Calculated properties

We ran EAM (force field) on a tetragonal Ta5Fe(1 0 1) slab (space group P4/mmm) (9.1 Å film) and found that its E_surf is 2.59 J m⁻².

We ran DFT (PBEsol) on the (100) surface of YCoRuGe2 (space group I-4m2) (8.1 Å film) and found that its average nearest-neighbor distance is 2.459 Å, its extent of the slab's atomic coordinates along the surface normal is 6.427 Å and its minimum distance between any two atoms is 2.310 Å.

In the lab, UO2Cl2 (Pnma) shows a density of 5.43 g/cm³. We ran r²SCAN+D3(BJ) on UO2Cl2 (space group R-3m) and found that its cell parameter a is 4.950 Å, its lattice parameter c is 13.85 Å, its theoretical density is 5.778 g/cm3, its average nearest-neighbor distance is 2.208 Å and its avg. NN distance (O) is 1.745 Å.

We ran r²SCAN+D3(BJ) on the v_H⁰ defect (site 2 of 2) in monoclinic CaH2O2 (space group P21/c) (40-atom cell) and found that its computed ε(lowest unoccupied) − ε(highest occupied) is 1.657 eV.

When AgInSe2O8 (space group C2/m) is calculated with MACE-MPA-0 (machine-learned potential), the GH is 15.60 GPa, the Young's modulus (Voigt–Reuss–Hill average) is 40.84 GPa, the polycrystalline Poisson's ratio ν (Hill average) is 0.309, the speed of sound (longitudinal, polycrystalline) is 3.605 km s⁻¹, the aggregate shear-wave velocity VS is 1.896 km s⁻¹ and the Debye temperature from elastic constants is 249.4 K.

We ran WC on rhombohedral Mg2CoZn3 (space group R-3m) and found that its mean density of states in a window of roughly ±0.4 eV centred on EF is 0.461 states/eV per atom.

When the v_N⁰ defect (site 1 of 4) in triclinic Hf7ZrN8 (space group P-1) (32-atom cell, from the pure elements) is calculated with HSE06 hybrid DFT (remark: doubtful: it includes the strain energy of another functional's geometry), the defect formation enthalpy ΔHf is 3.06 eV.

We ran DFT (PBEsol) on the Cu_Ag defect in tetragonal Mg2La3Ag (space group P4/mmm) (1 in 4) and found that its substitution energy E_sub is 0.40 eV.